Calculated properties

crystal & symmetry & case & theory & remark & pairing energy for C$_\text{O}^{6+}$ + H$_\text{i}^{1+}$ → (C$_\text{O}$-H$_\text{i}$)$^{7+}$ (energy cost of separating the pair) [eV] \\
\hline
monoclinic HfO2 & P21/c & C on O's site next to interstitial H & PBE0 & C_O–H_i(+7) may not be converged; the host may rearrange around C_O(+6); C_O(+6) may not be converged & -1.85 \\